DFT results

DFT-PBEsol gives the neutral H_i defect in Si [Ia-3, #206] (32-atom cell) a calculated energy gap between occupied and unoccupied states of 0.000 eV.
DFT-r2SCAN gives the Al_Co defect in Co2ZrSi2 [I4/mmm, #139] (1 in 10) a lattice parameter a of 3.727 Å, a unit-cell parameter c of 9.726 Å, a mean distance between the dopant and its 4 nearest neighbours of 2.377 Å and an atomic volume change ΔΩ/Ω_0 of 1.715 %.